[ωB97X-D3(BJ)] transition state for the gas-phase ligand-exchange reaction CuCl + GeH4 → CuH + GeH3Cl, singlet reaction channel: bond-forming Ge···Cl distance = 2.69 Å, Mayer bond index for the forming Ge-Cl bond = 0.33
[PBEsol ΔSCF on r2SCAN geometries] TiN(111)/Hf0.5Zr0.5O2 (orthorhombic)/TiN(111) + 5.6 O/nm², Ti atom (bonded to 3 N at 2.00 to 2.09 Å, 1 F at 2.12 Å and 1 O at 2.19 Å; bonded to the added F; in the electrode's outer plane that the polarization points away from) at interstitial F (2.1 Å into the orthorhombic Hf0.5Zr0.5O2 from the electrode's outer plane that the polarization points away from) in a stack (remark: atoms' shifts narrowly missed their lab check; one small model of the interface; the oxide has a head-to-head domain wall): Ti 2p chemical shift relative to the same atom in the absence of the defect = -0.13 eV, initial-state Ti 2p binding energy shift relative to the same atom in the defect-free structure = -0.15 eV, Ti 2p ΔBE, final-state part (with defect minus without, same atom) = 0.02 eV